AgAu5Zn4 (C2/m); GGA-PBEsol (remark: doubtful: the cell and its end members may not have kept one structure); energy of mixing from Au3Zn2 and Ag3Zn2 in the Immm structure 0.565 meV/atom
In2TeSe (P-6m2); optPBE-vdW; formation energy -0.4 eV per atom